PtNi2In4 (space group R-3m), +3% uniaxial strain along [0001] by mBEEF => density of electronic states g(E) within roughly 0.2 eV on either side of the Fermi level 0.501 states/eV per atom
Ta$_3$Hf$_3$GeSi$_2$ (space group P-62m, no. 189) by optB86b-vdW => density of electronic states g(E) within roughly 0.2 eV on either side of the Fermi level 0.516 states/eV per atom
Rh$_2$Co$_3$ (space group I4/mmm, no. 139) by LDA => density of electronic states g(E) within roughly 0.2 eV on either side of the Fermi level 1.404 states/eV per atom, DOS spin polarization near E$_F$ -16.25 %, highest spin moment of any atom 1.577 Bohr magnetons
Sc4PtNi2Al (space group R-3m), -0.5% biaxial strain in the (0001) plane by HSE12s => density of electronic states g(E) within roughly 0.2 eV on either side of the Fermi level 0.498 states/eV per atom, E(ε) − E(0) 0.535 meV atom⁻¹, mean biaxial stress (tension positive) -0.956 GPa
A15 V3Au (space group Pm-3n) by AM05 => density of electronic states g(E) within roughly 0.2 eV on either side of the Fermi level 1.800 states/eV per atom
Ti$_4$CrMoPt$_2$ (space group P4/mmm, no. 123) by vdW-DF-C09 => density of electronic states g(E) within roughly 0.2 eV on either side of the Fermi level 0.710 states/eV per atom
V$_2$PdSi$_2$ (space group P4/mbm, no. 127), -2.25% biaxial strain in the (001) plane by r²SCAN => density of electronic states g(E) within roughly 0.2 eV on either side of the Fermi level 0.828 states/eV per atom, E(ε) − E(0) 12.68 meV atom⁻¹, mean biaxial stress (tension positive) -7.020 GPa
KCu$_4$S$_3$ (space group P4/mmm, no. 123), +2% biaxial strain in the (001) plane, other dimensions held by MS-PBEl => density of electronic states g(E) within roughly 0.2 eV on either side of the Fermi level 0.530 states/eV per atom
L12 PtCu$_3$, -3% uniaxial strain along [110] by HSE06 => density of electronic states g(E) within roughly 0.2 eV on either side of the Fermi level 0.242 states/eV per atom, E(ε) − E(0) 6.858 meV atom⁻¹, σ (uniaxial, tension positive) -6.133 GPa
Pt$_2$Cu$_3$Ga$_2$ (space group R3m, no. 160) by PBEsol => density of electronic states g(E) within roughly 0.2 eV on either side of the Fermi level 0.404 states/eV per atom
RuCo$_3$ (space group P-6m2, no. 187) by OFR2 => density of electronic states g(E) within roughly 0.2 eV on either side of the Fermi level 0.977 states/eV per atom, average band velocity magnitude at E$_F$ 3.366 10⁵ m/s, DOS spin polarization near E$_F$ -22.50 %, highest spin moment of any atom 1.696 Bohr magnetons
NpAsS (space group P4/nmm), +0.5% biaxial strain in the (001) plane by r2SCAN+SOC => density of electronic states g(E) within roughly 0.2 eV on either side of the Fermi level 0.671 states/eV per atom, highest spin moment of any atom 3.528 Bohr magnetons, largest single-atom μ$_{orb}$ (magnitude) 1.418 Bohr magnetons